RPBE on rescaled rev-vdW-DF2 geometries gives Mg in place of one Ti atom 5.1 Å below the Si/Ti-terminated TiSi(210) surface (axes b < c < a) (remark: the same calculation in rev-vdW-DF2 missed its lab check on pure metals) a substitution energy E_sub (Mg on the Ti site, elemental solid reference states) of 2.27 eV.
r2SCAN+rVV10 on rescaled rev-vdW-DF2 geometries predicts that the tetragonal MoSi2(110) surface (Mo/Si-terminated) containing one Ir-on-Si point defect at a depth of 4.5 Å (remark: the same calculation in rev-vdW-DF2 missed its lab check on pure metals) has a substitution energy E_sub (Ir on the Si site, elemental solid reference states) of 3.12 eV.